Simulation summary

CoLa6Sn2 in P-62m, (0001) in-plane biaxial strain of +1.5%, no out-of-plane cell relaxation / DFT-PBEsol / calculated Eg 0.00 eV
Y5Se4S in I4/mmm, on the lattice of La5Se4S / DFT-HSE06 / calculated Eg 0.00 eV